Calculated properties

## K$_2$AuBi (Cmcm, no. 63), temperature: 600, doping: 19
a constant relaxation time in r²SCAN results
Seebeck coefficient at 600 K and an electron concentration of 10¹⁹ cm⁻³ in the constant relaxation time approximation: -310 μV K⁻¹
p-type Seebeck coefficient S (10¹⁹ cm⁻³, 600 K, CRTA): 539 μV K⁻¹